Computed values

Formula & Space group & Theory & Result \\
\hline
Re5Co2P12 & Pnnm & r2SCAN & resistivity × MFP, worst axis 103 ×10⁻¹⁶ Ω m² \\
Ag3Zn2Al & P4/mmm & r2SCAN & resistivity × MFP, worst axis 12.3 ×10⁻¹⁶ Ω m² \\
Hf$_4$InSnB$_2$ & #187 & r2SCAN & resistivity × MFP, worst axis 85.3 ×10⁻¹⁶ Ω m² \\
CaAgSn$_2$ & #63 & r2SCAN & resistivity × MFP, worst axis 25.5 ×10⁻¹⁶ Ω m² \\
Y$_6$Sn$_2$BiTe$_3$ & #12 & r2SCAN+rVV10 & resistivity × MFP, worst axis 43.6 ×10⁻¹⁶ Ω m² \\
Fe$_4$Ni$_7$Rh & #2 & r2SCAN & resistivity × MFP, worst axis 13.3 ×10⁻¹⁶ Ω m²; spin polarisation of the current 82 % \\
CaYIrGa & Amm2 & r2SCAN & resistivity × MFP, worst axis 18.5 ×10⁻¹⁶ Ω m² \\
Nb2Zn & P42/mnm & r2SCAN & resistivity × MFP, worst axis 21.7 ×10⁻¹⁶ Ω m² \\
CaNi$_2$Zn$_2$ & #139 & r2SCAN & resistivity × MFP, worst axis 21.0 ×10⁻¹⁶ Ω m² \\
Ba$_5$SrAu$_5$ & #12 & r2SCAN & resistivity × MFP, worst axis 58.2 ×10⁻¹⁶ Ω m² \\
Mg$_3$Ni$_2$Ga$_2$ & #57 & r2SCAN & resistivity × MFP, worst axis 32.0 ×10⁻¹⁶ Ω m² \\
BiCoRhO$_6$ & #149 & r2SCAN+U & resistivity × MFP, worst axis 53.6 ×10⁻¹⁶ Ω m²; spin polarisation of the current 19 % \\
Zr$_4$Co$_2$Ga$_5$ & #10 & r2SCAN & resistivity × MFP, worst axis 46.1 ×10⁻¹⁶ Ω m² \\
scandium disilicide & #63 & r2SCAN & resistivity × MFP, worst axis 19.1 ×10⁻¹⁶ Ω m² \\
NbFeGe & #189 & r2SCAN & resistivity × MFP, worst axis 41.7 ×10⁻¹⁶ Ω m² \\
Sr$_3$Pd$_7$Au$_2$ & #166 & r2SCAN & resistivity × MFP, worst axis 29.1 ×10⁻¹⁶ Ω m² \\